First-principles data

Mg3V2O8 (magnesium orthovanadate) (Cmce) (+1.5% biaxial strain in the (100) plane) was studied in PBEsol, where its volume equals 11.2 Å³/atom.